Computed values

Calculations on V_{Te} in trigonal ordered Cd0.5Zn0.5Te (space group P3m1) (Wyck. 1b, frac. coords. 1/3 2/3 0.85) with r2SCAN+rVV10 with HSE06 band edges (remark: further charges may be stable) yield a PL FWHM (300 K, hole capture, initial charge -2) of 0.28 eV. With r2SCAN with HSE06 band edges, we obtain for F_{O} in natrotantite (Na2Ta4O11) (36f site, fractional coordinates 0.03, 0.28, 0.53) (remark: further charges may be stable) a PL FWHM (300 K, hole capture, initial charge 0) of 0.58 eV.